formula; space group; system; method; remark; result
Ru(0001), with a quarter layer of O in hcp hollows (2×2); -; MoF6 adsorbed, 1.01 nm² cell; transition-state theory on rev-vdW-DF2//r2SCAN+rVV10; not checked against measurements; "E_a(molecular desorption, 250 °C) in the Arrhenius rate law 0.57 eV; base-10 logarithm of the rate constant for desorption of the intact molecule in s⁻¹ at 150 °C 10.0; base-10 logarithm of the rate constant for desorption of the intact molecule in s⁻¹ at 250 °C 11.3; base-10 logarithm of the rate constant for desorption of the intact molecule in s⁻¹ at 350 °C 12.1; base-10 logarithm of the rate constant for desorption of the intact molecule in s⁻¹ at 450 °C 12.7"
O-doped Ir Σ5 (210)[001] symmetric tilt grain boundary (fcc); -; 1 solute atom per 0.83 nm²; GGA-PBEsol; "only its sign in r2SCAN was checked against measurements; a lower, rearranged form isn't counted; the fracture surfaces are metastable"; Rice-Wang strengthening energy per solute atom (positive = strengthening, negative = embrittling), solute in its most stable site on either fracture surface -2.95 eV
aqueous conversion of [TiO(C2H3O2)(OH)3(H2O)]²⁻ (distorted octahedral, singlet, ligand bound by 1 carboxyl O) to [TiO(C2H3O2)(OH)3]²⁻ (square pyramidal, singlet, ligand bound by 1 carboxyl O); -; "balanced by liquid water; ligand, in any protonation state: acetate"; ωB97M-V/SMD//B3LYP-D4 with no outer waters; not checked against measurements; ΔG⦵ at 25 °C -13.5 kJ mol⁻¹
one chlorine atom on suspended defect-free monolayer 1H-WS2; -; -; rev-vdW-DF2 on r2SCAN+rVV10 geometries; barely checked against measurements; "E_ads at the preferred site (vs. isolated atom, > 0 if bound) 0.96 eV; energy relative to ½ Cl2 (at its deepest site) 0.45 eV"
clean (100) surface of germanium with p(2×2) ordering of buckled dimers; -; "Cl atom (in Cl3Hf; bonded to Hf, and to Ge of the surface) of the adsorbed product of the step HfCl4 → HfCl3* + Cl*, adsorbed at a surface density of 0.78 × 10¹⁴ per cm²"; r2SCAN ΔSCF on r2SCAN+rVV10 geometries; "not checked against measurements; the product may have lower forms"; "Cl 2p3/2 core-electron binding energy shift (ΔCEBE) relative to Cl bound to Hf in an isolated HfCl4 molecule -1.94 eV; initial-state contribution to the Cl 2p3/2 core-level shift relative to Cl bonded to Hf in gas-phase HfCl4 0.41 eV; final-state component ΔE_final of the Cl 2p3/2 shift from Cl bonded to Hf in HfCl4 gas -2.35 eV"
GaP; F-43m, No. 216; Sn_Ga at the (111) intrinsic stacking fault, charge state +1; r2SCAN (VASP); -; "net atomic charge of Sn from Bader analysis, site nearest the fault plane 1.0 e; closest tin–phosphorus contact at the position nearest the plane of the fault 2.498 Å; off-site shift Δr(Sn) at the site closest to the fault 0.00 Å; tin Bader net charge away from the fault (bulk-like site) 1.0 e; smallest tin–phosphorus separation well away from the fault 2.496 Å; Sn off-site displacement (far from the fault plane) 0.00 Å"
amorphous InGaZnO_x (In/Ga/Zn molar ratio 3/1/1); -; "Ga atom (bonded to 4 O; 3.34 Å from the defect) at an O vacancy (charge 0; the missing O was bonded to 2 In and 2 Zn; nearest metals In at 1.7 Å, Zn at 2.1 Å, In at 2.2 Å, Zn at 2.6 Å and Ga at 3.2 Å)"; HSE06 on r2SCAN geometries; "such values missed their lab check; a learned potential made the glass; the sign means little, as η is near 1"; C_Q (e²qQ/h) of ⁷¹Ga -16.5 MHz
substitutional Mg at a site 4.6 Å below the Mo(100) surface; -; -; rev-vdW-DF2; run without spin, though it may be magnetic; "height of Mg relative to the top atomic plane of the clean surface -4.59 Å; Δr(Mg) relative to the lattice site 0.00 Å; nearest-neighbor Mg–Mo distance 2.77 Å; Bader charge of the magnesium atom 1.47 e; maximum host-atom displacement 0.07 Å"
Zr; P63/mmc, No. 194; N_i center, most stable position, N coordination: 6 Zr; r²SCAN; -; "closest N-Zr contact 2.25 Å; separation of the nitrogen atom from the closest ideal N-neighboring zirconium lattice site 2.27 Å"
reactant complex of the gas-phase ligand exchange Al(CH3CH(CH3)O)(CH3)2 + AlCl3 → Al(CH3)2Cl + Al(CH3CH(CH3)O)Cl2; -; multiplicity = 1; r2SCAN-D4//ωB97X-D3(BJ); not checked against measurements; relative enthalpy at 298 K (vs. separated reactants) -121.4 kJ mol⁻¹
isolated neutral F–Au atom pair; -; most stable electronic state found, E = 0 for the dissociated atoms; scalar-relativistic MP2; not checked against measurements; "pair interaction energy at an interatomic distance of 1.2 Å 23.60 eV; pair interaction energy at an interatomic distance of 1.3 Å 12.13 eV; pair interaction energy at an interatomic distance of 1.4 Å 5.226 eV; pair interaction energy at an interatomic distance of 1.5 Å 1.176 eV; pair interaction energy at an interatomic distance of 1.6 Å -1.113 eV; pair interaction energy at an interatomic distance of 1.8 Å -2.895 eV"
elementary step *SiCl3N(C(CH3)(NCH3))(CH3) → *SiCl2N(C(CH3)(NCH3))(CH3) + *Cl over IrSi(011) (Si-terminated, cell with b < a < c); -; -; harmonic transition-state theory on optB88-vdW//rev-vdW-DF2; "the same calculation in rev-vdW-DF2 missed its lab check on barriers; DFT didn't follow the whole path"; "log10 of the reverse reaction rate per site in s⁻¹ at unit coverages and 300 °C -8.3; log10 γ at 300 °C, γ = reaction probability per gas-surface collision 0.0"
ordered Hf0.5Zr0.5O2; Pc, No. 7; Cu_Hf center, polar orthorhombic phase, Hf and Zr in alternate (001) planes, charge -3, atom: O with 2 Zr at 2.05 to 2.17 Å and 1 Hf at 2.07 Å, 3.1 Å from the defect; r²SCAN; -; "O Bader charge q (ground state) -1.31 e; defect-induced change in the Bader charge on oxygen 0.04 e"
gas-phase negative-ion formation process GeO + e⁻ → O + Ge⁻; -; -; PBE0-D3(BJ)//ωB97X-D3(BJ); not checked against measurements; thermodynamic energy threshold E_thr at 0 K 5.15 eV
a-HfO2/a-Al2O3 stack; -; "O atom (bonded to 3 Al at 1.79 to 2.19 Å and 1 Hf at 2.34 Å; 2.4 Å from the defect's centre; 1.5 Å into the amorphous Al2O3 from the interface) at an O vacancy (charge +2; 0.3 Å into the amorphous Al2O3 from the interface) in a stack"; HSE06 ΔSCF; "atoms' shifts narrowly missed their lab check; one small model of the interface; includes a wider rearrangement of the stack; atoms move off their sites; the defect has rebonded away from its first site; the band offset between the layers probably has the wrong sign"; ΔBE(O 1s) vs. the interior mean of defect-free amorphous HfO2 1.60 eV
bare NiAl(110); -; "surface Ni atom (bonded to 6 Al and 4 Ni, and to Cl of the adsorbate; 0.1 Å below the adsorbate-free surface's top heavy atom; one of 2 alike) beside adsorbed atomic Cl, coverage 1.08 per nm²"; RPBE ΔSCF on r2SCAN+rVV10 geometries; its lab check passed, but had no case like this; "Ni 2p3/2 XPS peak position on a Fermi-referenced binding-energy scale calibrated with one measured line 852.43 eV; Ni 2p3/2 BE shift from the substrate signal -0.45 eV"
4H-SiC; P63mc, No. 186; substitutional vanadium on the silicon site next to an interstitial fluorine atom, polytype 4H, total charge Q = +1, local symmetry Cs; HSE06 at r2SCAN's lattice; further local modes may be missing; fluorine–carbon bond distance in the defect center 1.430 Å
low-density amorphous InGaZnO4 (5.53 g/cm³); -; "O atom (bonded to 2 Ga and 1 Zn; 3.87 Å from the defect) at an O vacancy (charge +2; the missing O was bonded to 1 Ga and 3 Zn; nearest metals Ga at 2.3 Å, Zn at 2.6 Å, Zn at 3.1 Å, Zn at 3.5 Å and Ga at 3.6 Å)"; r²SCAN; "not checked against measurements; a learned potential made the glass; without the cell's charged background, about 0.2 eV higher per unit of positive charge; with the core hole its sign may differ"; "O 1s binding energy shift in the initial-state approximation, relative to the O mean in the pristine film 0.12 eV; O 1s binding energy shift in the initial-state approximation, relative to the same atom without the defect -0.19 eV"
Sn-doped m-Hf0.5Zr0.5O2 (space group P21/c), 6.25 cat.% Sn, with uncompensated O vacancies at 1.56% of O sites; -; cell and ions relaxed to zero stress, single Hf15Zr15Sn2O63 SQS cell; LDA; not checked against measurements; "smallest pseudocubic lattice constant 5.053 Å; length of the middle pseudocubic axis 5.168 Å; longest pseudocubic lattice parameter 5.227 Å"
Ru(0001) surface covered by disordered RuO2 with 3.8 OH/nm² (Ru native-oxide model); -; "reaction Hacac → C5H7O2* + H* (by C-H scission; Hacac = acetylacetone (enol)), cell footprint 1.57 nm²"; r2SCAN+rVV10; "not checked against measurements; one patch of a glass that a learned potential made"; energy change of reaction from isolated reactants to adsorbed products -1.31 eV
CN* -> C* + N* on Al-terminated Al3Ta(110); -; -; harmonic transition-state theory on RPBE//rev-vdW-DF2; -; "log10 of the forward rate constant in s⁻¹ at 200 °C -3.4; log10 of the forward rate constant in s⁻¹ at 300 °C -0.5; log10 of the forward rate constant in s⁻¹ at 400 °C 1.5; log10 of the reverse reaction rate per site in s⁻¹ at unit coverages and 300 °C 3.9"
gaseous Sn(CH2SiMe3)Cl3⁻; -; doublet, anion of: trichloro(trimethylsilylmethyl)tin; ωB97X-D3(BJ); -; "q_Hirshfeld(Sn) 0.35 e; Hirshfeld charge on the trimethylsilylmethyl ligand -0.30 e; lowest Cl Hirshfeld atomic charge -0.38 e; Hirshfeld charge of the most positive chlorine atom -0.27 e; unpaired spin population on tin from Hirshfeld analysis 0.51; Hirshfeld spin population on the trimethylsilylmethyl ligand 0.09"
addition channel of the gas-phase MoOCl4 + HI reaction leading to Mo(OH)Cl4I; -; -; CCSD(T)//ωB97X-D3(BJ); not checked against measurements; heat of reaction ΔH at 298 K 84.5 kJ mol⁻¹
transition state of the gas-phase abstraction Cu(iPr-amd) + OH → Cu(CH3CH(CH3)NC(CH2)NCH(CH3)CH3) + H2O; -; "doublet path; iPr-amd: N,N'-diisopropylacetamidinate"; ωB97X-D3(BJ); -; "imaginary-mode wavenumber (magnitude) 1058 cm^-1; d(Cu–O) of the additional bond between the reactants 2.03 Å; Cu-O Mayer bond order (extra bond between the reactants) 0.43; Hirshfeld partial charge summed over the first reactant's atoms 0.21 e; N_α − N_β on the first reactant fragment 1.00"
wurtzite-type GaN with scandium substituted on 16.7% of the cation sites; -; (0001) film, biaxial strain ε = -3%, one Ga40Sc8N48 quasirandom cell, lowest-lying unconstrained +P to −P path found, 48 f.u.; r²SCAN; not checked against measurements; polarisation switching barrier 109.3 meV per formula unit
SiBr adsorbate on the silicon-terminated (111) face of TiSi2 in the C54 structure; -; -; r2SCAN+rVV10//rev-vdW-DF2; the same calculation in rev-vdW-DF2 missed its lab check; E_f [SiH4(g)/HBr(g)/H2(g) reference] -0.97 eV
Ta in place of Hf paired with N in place of O at the 180° domain wall on (010) in polar orthorhombic (Pca21) HfO2; -; unreversed tetragonal mode, in-register polar layers, q = 0, pair at nonpolar parent positions (0, 0, 0) and (0.25, -0.25, 0.25), O site (CN = 3), A_DW = 53 Å² per pair; r2SCAN+rVV10; -; "shortest Ta bond length at the most stable site at the domain wall 1.93 Å; Bader atomic charge of Ta in the minimum-energy configuration at the domain wall 2.94 e; shortest N bond length at the most stable site at the domain wall 1.95 Å; Bader atomic charge of N in the minimum-energy configuration at the domain wall -1.66 e; shortest tantalum bond in the energetically preferred domain 1.91 Å; Ta Bader charge in the more stable domain 2.92 e"
Hf0.5Zr0.5O2 (Pca2₁) doped with Ce at 12.5% of the cation sublattice; -; film orientation (111), -2% biaxial strain, Hf14Zr14Ce4O64 simulation cell, one quasi-random structure; r2SCAN+rVV10; not checked against measurements; "cell parameter a 5.235 Å; b-axis length 5.065 Å; cell length c 5.104 Å"
the sublimation Cu(OAc)(s) → Cu(OAc)(g); -; chain structure, space group P21/m, 4 formula units per primitive cell; rev-vdW-DF2; "this method missed its lab check on differences between like compounds; a free molecule has an imaginary mode; this functional's sublimation energies depend on the pseudopotentials"; "sublimation energy excluding zero-point and thermal contributions 263.0 kJ mol⁻¹; enthalpy of sublimation at 298 K 255.5 kJ mol⁻¹"
cyclo[CH(CH3)CH2CH2CH2CH2] adsorbed on Sc/Si-terminated ScSi(010) (axes c < a < b); -; -; optB88-vdW//rev-vdW-DF2; the same calculation in rev-vdW-DF2 missed its lab check; "adsorption energy (negative values indicate binding) -0.75 eV; ΔE_f [CH4(g)/H2(g) reference] 3.28 eV"
SiOCH model surface of methylated a-SiO2 (2.8 Si-CH3/nm², 1.4 OH/nm²); -; "NH3 adsorbed on a full inhibitor layer of bis(dimethylamino)dimethylsilane (bound by SiMe2(NMe2)2 + H* → SiC4H12N* + C2H7N; 0.7 per nm²), cell footprint 1.45 nm²"; transition-state theory on ωB97M-V//r2SCAN+rVV10; "r2SCAN+rVV10 missed its lab check on layers' densities and losses; one patch of a glass that a learned potential made; the slab may have a lower form"; "E_a(molecular desorption, 250 °C) in the Arrhenius rate law 0.25 eV; base-10 logarithm of the rate constant for desorption of the intact molecule in s⁻¹ at 150 °C 11.1; base-10 logarithm of the rate constant for desorption of the intact molecule in s⁻¹ at 250 °C 11.7; base-10 logarithm of the rate constant for desorption of the intact molecule in s⁻¹ at 350 °C 12.0; base-10 logarithm of the rate constant for desorption of the intact molecule in s⁻¹ at 450 °C 12.3"
amorphous InGaZnO_x (In/Ga/Zn molar ratio 1/3/2); -; "In atom (bonded to 5 O; 2.65 Å from the defect) at an O vacancy holding two H (charge +2; as one H on metal and a hydroxyl; the missing O was bonded to 2 In, 1 Ga and 1 Zn; nearest metals Ga at 1.7 Å, In at 2.2 Å, Zn at 2.6 Å, In at 2.7 Å and Ga at 3.7 Å)"; HSE06 on r2SCAN geometries; "such values missed their lab check, which had only other elements; a learned potential made the glass"; C_Q(¹¹⁵In) -453 MHz